Simulation summary

- CuAlTe$_{2}$ (copper aluminium ditelluride) (#156), at 2 GPa: DFT-LDA V/N 26.0 A^3/atom
- hexagonal titanium diboride: DFT (PBEsol) length of lattice vector a 3.018 Å, cell parameter along the c axis 3.185 Å, mass per unit volume 4.592 g/cm³, mean NN distance 1.949 Å, shortest B nearest-neighbour distance 1.742 Å, first-shell B bond distance (max.) 1.742 Å [lab value: a = 3.028, c = 3.228 Å, density = 4.52 g/cm³ (AlB2 type, X-ray density)]